Calculated properties

Zr3PtP in Cmcm by DFT (r2SCAN) → absorptive part of the interband relative permittivity at 3 eV 9.5, absorptive part of the interband relative permittivity at 5 eV 10
MnNi2 in Cmcm by DFT (r2SCAN) → Mn 3d PDOS per atom integrated over occupied states 5.7, normalized first moment of the occupied Mn 3d projected density of states about E_F -2.57 eV, Ni 3d PDOS per atom integrated over occupied states 8.8, normalized first moment of the occupied Ni 3d projected density of states about E_F -2.12 eV